Simulation summary

Au2SiS3 [Cmc21], on the lattice of Ag2SiS3 by DFT-PBEsol => calculated lowest direct bandgap 1.374 eV
Nb3Fe3Ni3InGa2 [#44] by MACE-MPA-0 (machine-learned potential) => aggregate shear-wave velocity V_S 2.478 km s⁻¹, elastic Debye temperature θ_D 346.5 K
Ta3Nb2Mo [#65] by DFT-PBEsol => average volume per atom 17.1 A^3/atom
Se4O9 [#148], -3% biaxial strain parallel to (0001), zero out-of-plane strain by r2SCAN+D3(BJ)-ATM => calculated E_g 2.16 eV